Calculated properties

crystal  symmetry  case  method  remark  result  experimental value
Ga3P2Sb  P3m1  -  DFT-r2SCAN  -  second-order elastic constant C33 157.8 GPa; second-order elastic constant C44 40.25 GPa; Poisson's ratio (Voigt–Reuss–Hill average) 0.242; theoretical Vickers hardness (Hv, empirical model) 6.961 GPa; isotropic aggregate VP 5.362 km s⁻¹; polycrystalline transverse sound velocity 3.130 km s⁻¹  -
MgGe2HfO5  P3m1  -  r²SCAN+rVV10  -  harmonic average of the effective mass of holes over crystal directions 4.286 m0  -
Ru3Ir  P-3m1  -1% biaxial strain in the (11-20) plane  vdW-DF-cx  -  density of states within about 0.2 eV of the Fermi energy 0.815 states/eV per atom  -
SrIn2  P6/mmm  -  DFT-r2SCAN  -  second-order elastic constant C33 18.92 GPa; second-order elastic constant C44 26.42 GPa; Poisson's ratio (Voigt–Reuss–Hill average) 0.231; isotropic aggregate VP 3.017 km s⁻¹; polycrystalline transverse sound velocity 1.784 km s⁻¹; Debye temperature derived from elastic moduli 187.2 K  -
bismuth iron oxide  R3c  biaxially strained by +0.5% in the (0001) plane  WC  not the ground state  magnetization M 0.6 Bohr magnetons per atom  BiFeO3 (perovskite): saturation moment per atom 0.01 μB (in a saturating field, 5 K, weak ferromagnetism of canted antiferromagnet, epitaxial film, SQUID magnetometry)
ZnSiS3  -  freestanding sheet  DFT-HSE06  doubtful: this k-mesh is coarse for a metal  vacuum work function 5.3 eV  -
In4SbAlN6  P3m1  -  DFT-PBEsol  -  E_form 0.0 eV per atom  -
SnSi5  I-4m2  -  DFT (LDA)  without LO-TO splitting  ω_max(Γ) 487 cm-1  -
MgSnSTe  P4/mmm  -  DFT-PBE  -  V/N 26 A^3/atom  -
HfGeSi2O8  Pmmm  -  SCAN  -  calculated band gap Eg 2.2 eV  -
MgZn4Se3Te2  R3m  -  PW91  -  E_form -0.7 eV per atom  -
AlGaO3  R3c  uniaxial strain ∥ [0001]: +1%  DFT-PBEsol  -  electron band mass 0.33 m0  -
MoNbCN  P4/mmm  -  SevenNet-l3i5 (machine-learned potential)  -  modulus of rigidity (Hill average) 76.70 GPa; polycrystalline Young's modulus (Hill) 212.9 GPa; second-order elastic constant C11 412.8 GPa; second-order elastic constant C12 341.4 GPa; second-order elastic constant C13 176.5 GPa; second-order elastic constant C33 638.5 GPa  -
RhCo  P3m1  -  MACE-MPA-0 (machine-learned potential)  -  modulus of rigidity (Hill average) 114.4 GPa; polycrystalline Young's modulus (Hill) 294.7 GPa; second-order elastic constant C11 416.0 GPa; second-order elastic constant C12 165.8 GPa; second-order elastic constant C13 133.3 GPa; second-order elastic constant C33 389.9 GPa  -
TiMoN2  P-6m2  uniaxial strain ∥ [1-100]: -2.4%  DFT-PBE  -  V/N 10 A^3/atom  -
Y2CuO4  I4/mmm  external pressure of 2 GPa  PET-OMat-S (machine-learned potential)  -  V/N 12 A^3/atom  -
Co2PtSi6  I4/mmm  -  SevenNet-0 (machine-learned potential)  -  E_form -0.5 eV per atom  -
CoAgAl  P3m1  -  DFT-PBE  -  density of states within about 0.2 eV of the Fermi energy 0.749 states/eV per atom; average electron speed at the Fermi level 3.120 10⁵ m/s; spin polarization near the Fermi level -46.88 %; maximum site-projected spin moment 1.164 μ_B; isotropically averaged Drude plasma energy 5.069 eV; bare in-plane plasma frequency ωp,ab 4.842 eV  -
AgAl3  Pm-3m  lattice parameters set to CuAl3 values  revPBE  -  density of states within about 0.2 eV of the Fermi energy 0.332 states/eV per atom; average electron speed at the Fermi level 12.57 10⁵ m/s  -
Hf2Zr2Se5Te3  Pm  -  DFT (LDA)  -  calculated band gap Eg 0.0 eV  -
Ge2SiN4  Imma  biaxially strained by -1% in the (001) plane  DFT-PBE  -  maximum distance from Ge to its first-shell neighbors 2.013 Å; strain along the (001) plane normal 0.804 %  -
HfZrNbN3  I4mm  +0.8% biaxial strain in the (001) plane  DFT-PBEsol  -  density of states within about 0.2 eV of the Fermi energy 0.364 states/eV per atom; energy relative to the unstrained structure 2.990 meV atom⁻¹; mean biaxial stress (tension positive) 5.500 GPa  -
La2NiSnO6  P21/c  +1% biaxial strain in the (001) plane  r²SCANh  -  calculated band gap Eg 4.0 eV  -
AuAlCl4  R-3m  -  PBE+D3(BJ)  -  density of states within about 0.2 eV of the Fermi energy 1.032 states/eV per atom  -
Al3PAs2  I-4m2  -  DFT-PBE  -  V/N 23 A^3/atom  -
Cs3TaO8  I-42m  +1.5% biaxial strain in the (110) plane  DFT-r2SCAN  -  calculated band gap Eg 3.7 eV  -
Ca3AsSb  Pm-3m  lattice parameters set to Ca3AsBi values  r²SCANh  -  calculated band gap Eg 1.4 eV  -
Hg3Zn5S8  Pm  -  DFT (LDA)  -  lattice parameter a 6.774 Å; unit-cell parameter b 3.856 Å; length of lattice vector c 12.73 Å; density 5.919 g/cm^3; mean NN distance 2.335 Å; β (conventional cell) 90.15 degrees  -
In2GaAlO6  P-6m2  -  DFT-PBEsol  doubtful  harmonic average of the effective mass of holes over crystal directions 1.792 m0  -
CoNiF4  Cmmm  biaxially strained by +1.2% in the (001) plane  LDA+U  doubtful: the cell isn't fully relaxed  magnetization M 0.2 Bohr magnetons per atom  -
HfZrSi2O8  C222  -  HSEsol  -  calculated band gap Eg 5.2 eV  -
Cu3Co5  Pmm2  -  EAM (force field)  -  bulk modulus 152 GPa  -